{"formula": "V_O + N near the interface of a-HfO2 on a-InGa3Zn2O8", "case": "2.5 Å into the amorphous InGa3Zn2O8 from interface 1", "xc": "DFT-HSE06", "remark": "one site in one model; its depth differs with its charge", "net spin moment of the cell at charge +5 [μ_B]": 0.00, "distance from the N atom to its nearest bonded neighbor, O, in the +5 charge state [angstrom]": 1.213, "q_IAO(N), charge state +5 [e]": 0.38}
{"formula": "S_O defect near the amorphous SiO2/1L MoS2 interface", "case": "4.1 Å into the amorphous SiO2 from interface 2, at a site bonded to 2 Si", "xc": "HSE06+D3(BJ)", "remark": "one site in one model", "net spin moment of the cell at charge 0 [μ_B]": 0.00, "distance from the S atom to its nearest bonded neighbor, Si, in the 0 charge state [angstrom]": 2.121, "q_IAO(S), charge state 0 [e]": -0.48}
{"formula": "(V_S + H) complex near the h-BN/monolayer-MoS2 interface", "case": "1.5 Å into the monolayer MoS2 from interface 1", "xc": "HSE06+D3(BJ)", "remark": "one site in one model", "net spin moment of the cell at charge 0 [μ_B]": 1, "distance from the H atom to its nearest bonded neighbor, Mo, in the 0 charge state [angstrom]": 1.920, "q_IAO(H), charge state 0 [e]": -0.21, "Hirshfeld spin on the main spin-bearing atom, Mo, q = 0 [μ_B]": 0.73}
{"formula": "N_O+F near the a-SiO2/a-InGaZnO4 interface (model 2)", "case": "1.5 Å into the amorphous InGaZnO4 from interface 1", "xc": "DFT-HSE06", "remark": "one site in one model", "net spin moment of the cell at charge -1 [μ_B]": 1, "Hirshfeld spin on the main spin-bearing atom, N, q = -1 [μ_B]": 0.82}
{"formula": "P on Si's site near the interface of SiO2 on Si(001) (model 3)", "case": "1.5 Å into the amorphous SiO2 from interface 2, at a site bonded to 4 O", "xc": "DFT-HSE06", "remark": "one site in one model", "net spin moment of the cell at charge +1 [μ_B]": 0.00, "distance from the P atom to its nearest bonded neighbor, O, in the +1 charge state [angstrom]": 1.522, "q_IAO(P), charge state +1 [e]": 2.24}
{"formula": "interstitial H near the interface of HfO2/SiO2 on Si(110)", "case": "0.6 Å into the Si from interface 1, the upper (110) face of Si against SiO2, bonded to 1 Si at charge +1, bonded to 1 Si at charge -1", "xc": "DFT-HSE06", "remark": "one site in one model", "net spin moment of the cell at charge +1 [μ_B]": 0.00, "distance from the H atom to its nearest bonded neighbor, Si, in the +1 charge state [angstrom]": 1.536, "q_IAO(H), charge state +1 [e]": -0.14}
{"formula": "single oxygen vacancy flanked by 2 N that substitute for 2 O, near the interface of amorphous HfO2 on amorphous Al2O3", "case": "0.1 Å into the amorphous Al2O3 from interface 1", "xc": "DFT-HSE06", "remark": "one site in one model", "net spin moment of the cell at charge -1 [μ_B]": 1, "Hirshfeld spin on the main spin-bearing atom, Hf, q = -1 [μ_B]": 0.37}
{"formula": "near-interface V_Al in a pseudomorphic Al0.5Ga0.5N/GaN(0001) heterostructure", "case": "3.5 Å into the Al0.5Ga0.5N from interface 2, the N face, (000-1), of GaN against Al0.5Ga0.5N, at a site bonded to 4 N", "xc": "DFT-HSE06", "remark": "one site in one model; the defect moves or rebonds away from this site", "net spin moment of the cell at charge +2 [μ_B]": 1, "nearest N–N spacing across the vacancy for q = +2 [angstrom]": 1.42, "Hirshfeld spin on the main spin-bearing atom, N, q = +2 [μ_B]": 0.59}
{"formula": "O vacancy near the interface in Al2O3/SiO2/Si(001)", "case": "1.4 Å into the amorphous SiO2 from interface 4, the lower (001) face of Si against SiO2, at a site bonded to 2 Si", "xc": "DFT-HSE06", "remark": "one site in one model", "net spin moment of the cell at charge 0 [μ_B]": 0.00, "nearest Si–Si spacing across the vacancy for q = 0 [angstrom]": 2.73}
{"formula": "a regular Ge-Ge bond with added 2 H near the interface of GeO2 on Ge(001)", "case": "1.1 Å into the Ge from interface 1", "xc": "DFT-HSE06", "remark": "one site in one model; the passivant doesn't stay bonded at the defect; its depth differs with its charge", "net spin moment of the cell at charge +1 [μ_B]": 1, "Hirshfeld spin on the main spin-bearing atom, Ge, q = +1 [μ_B]": 0.23}
{"formula": "one O2 molecule on unsupported graphene with a divacancy whose 4 dangling-bond sites are occupied by N in place of C", "case": "at the transition state for passing through", "xc": "rev-vdW-DF2 on r²SCAN+rVV10 geometries", "remark": "the gas bonds to the opening on its way, and may stay there; the molecule splits and forms again on the way; the molecule can also react with the sheet", "magnetic moment from the integrated net spin density [μ_B]": 2}
{"formula": "a C dangling bond (backed by three Si) with Sb in place of the C near the interface of SiO2 on the polar faces of 4H-SiC", "case": "1.0 Å into the 4H-SiC from interface 2, the C face, (000-1), of 4H-SiC against SiO2", "xc": "DFT-HSE06", "remark": "one site in one model; its depth differs with its charge", "net spin moment of the cell at charge +1 [μ_B]": 1, "distance from the Sb atom to its nearest bonded neighbor, Si, in the +1 charge state [angstrom]": 2.469, "q_IAO(Sb), charge state +1 [e]": 0.25, "Hirshfeld spin on the main spin-bearing atom, Sb, q = +1 [μ_B]": 0.30}